First-principles data

gas-phase dissociative ionization e⁻ + TaCl4(NEtMe) → TaCl3(NEtMe) + Cl⁺ + 2 e⁻ by ωB97M-V//ωB97X-D3(BJ) (remark: not checked against measurements) -> thermochemical reaction threshold ΔE(0 K) 16.69 eV
bare Cu(111), reaction HfI4 → HfI3* + I* at a full inhibitor layer of 3-hexyne (bound by hexyne → C6H9* + ½ H2; 2.7 per nm²), 1.48 nm² cell by r2SCAN+rVV10 (remark: not checked against measurements; the inhibitors move aside, over an unknown barrier) -> apparent barrier (transition state vs. separated reactants) -1.17 eV, activation barrier relative to the adsorbed state 0.20 eV, shift of the transition-state energy by the inhibitor, inhibited less uninhibited surface, each at its best site 1.46 eV, reaction energy to the adsorbed products, relative to the separated reactants -1.25 eV